crystal; system; theory; remark; stable charge state q at E_F = E_V (4H-SiC) [e]; stable charge state at the CBM of 4H-SiC [e]
O vacancy with added 2 H near the interface of SiO₂ on 4H-SiC(112̄0); within non-crystalline SiO₂, 0.6 Å from interface no. 1; TASK; "one site in one model; shallow levels aren't counted; the passivant doesn't stay bonded at the defect; the defect moves or rebonds away from this site"; 1; 0.00